DFT results

Cd2Ba5Li4S9 (R3m) was studied in PBEsol, where its total magnetic moment per atom equals 0.00 μB/atom.
Within r2SCAN+rVV10, Rh2SbTe2 (P63/mmc) is found to have a formation enthalpy of -0.46 eV per atom.
Zn2Lu2Cs3Cl13 (C2) was studied in r2SCAN+rVV10, where its total magnetic moment per atom equals 0.00 μB/atom.
Within r²SCAN, BeLiRbF4 (P31c) is found to have a r2SCAN-calculated ε_inf of 1.84.